Calculated properties

With PET-OMAD-S (machine-learned potential), we obtain for CaAl2Te4 in I422 (+3% biaxial strain in the (110) plane, other dimensions held) a strain energy per atom of 12.50 meV atom⁻¹ and a mean in-plane stress (negative in compression) of 2.034 GPa.

Calculations on trigonal Ti2W7 in P-3m1 (uniaxial strain ε = +3.6% along [1-100]) with MACE-MPA-0 (machine-learned potential) yield a strain energy per atom of 17.82 meV atom⁻¹ and a uniaxial tensile stress (negative in compression) of 9.585 GPa.

With PET-OMat-S (machine-learned potential), we obtain for CoGe2 in P42/mnm (+3% biaxial strain in the (001) plane) a strain energy per atom of 17.70 meV atom⁻¹ and a mean in-plane stress (negative in compression) of 5.212 GPa.

With SevenNet-0 (machine-learned potential), we obtain for rhombohedral RbErS2 in R-3m (uniaxial strain ε = +1% along [1-100]) a strain energy per atom of 0.525 meV atom⁻¹ and a uniaxial tensile stress (negative in compression) of 0.622 GPa.

Calculations on rhombohedral CsCuF6 in R-3 (+1.5% biaxial strain in (10-10), no Poisson relaxation) with r²SCAN yield a strain energy per atom of 0.867 meV atom⁻¹ and a mean in-plane stress (negative in compression) of 0.561 GPa.

With PET-OMat-S (machine-learned potential), we obtain for a 2D sheet of CrOCl (chromium(III) oxychloride) (in-plane uniaxial ε = -1%, ⊥ shortest lattice translation) a strain energy per atom of 1.075 meV atom⁻¹ and a uniaxial membrane stress (negative in compression) of -1.655 N/m.

Calculations on trigonal Cs2YScSe4 in P-3m1 ((11-20) biaxial strain, ε = +1.2%) with BEEF-vdW yield a strain energy per atom of 1.940 meV atom⁻¹ and a mean in-plane stress (negative in compression) of 0.838 GPa.

With HSE, we obtain for SC16 gallium arsenide (uniaxial strain ε = -4.5% along [111]) a strain energy per atom of 17.65 meV atom⁻¹ and a uniaxial tensile stress (negative in compression) of -5.918 GPa.

With EAM (force field), we obtain for Zr2CoNi in Amm2 (-3% uniaxial strain along [001], other dimensions held) (remark: doubtful: it relaxed to a cell whose proportions differ from the given one's by over 8%) a strain energy per atom of 11.10 meV atom⁻¹ and a uniaxial tensile stress (negative in compression) of -7.771 GPa.

With MACE-MPA-0 (machine-learned potential), we obtain for trigonal Co3Pt2 in P-3m1 ((0001) biaxial strain, ε = -0.75%) a strain energy per atom of 2.114 meV atom⁻¹ and a mean in-plane stress (negative in compression) of -3.489 GPa.

With GGA-PBEsol, we obtain for ferroelectric perovskite cadmium titanate in Pna21 ((010) biaxial strain, ε = -2.25%) a strain energy per atom of 10.73 meV atom⁻¹ and a mean in-plane stress (negative in compression) of -7.320 GPa.

Calculations on trigonal InSnO3 in P-31m ((0001) biaxial strain, ε = -0.8%) with PBEsol+D3 yield a strain energy per atom of 1.105 meV atom⁻¹ and a mean in-plane stress (negative in compression) of -1.268 GPa.